| compound | case | theory | remark | result |
|---|---|---|---|---|
| W_Zn point defect close to the interface of amorphous HfO2 on amorphous InGaZn4O7 | within non-crystalline HfO2, 0.3 Å from interface no. 1 | HISS | one site in one model; includes a wider rearrangement of the stack; the same calculation in HSE06 missed its lab check | +4/+3 trap level above the valence band edge of amorphous InGaZn4O7 3.35 eV |
| interstitial In near the interface of amorphous Al2O3 on amorphous InGaZn4O7 | 4.6 Å into the amorphous Al2O3 from interface 1, bonded to 5 O at charge +3, bonded to 1 Al + 3 O at charge +1 | TASK | one site in one model; a metastable level in HSE06; not converged with the cell's size; the same calculation in HSE06 missed its lab check | +2/+1 trap level above the valence band edge of amorphous InGaZn4O7 1.48 eV |